Calculated properties

AuSn (space group P6_3/mmc, #194) (NiAs-type crystal, [-12-10] shear loading on (10-10), cell otherwise free to relax) was studied in r²SCAN, where its modulus of rigidity at low strain equals 16.2 GPa.

Within r²SCAN, V2AlC (space group P63/mmc) (MAX-phase structure, in shear on (10-10) along [-12-10], other stresses relaxed) is found to have a modulus of rigidity at low strain of 133 GPa.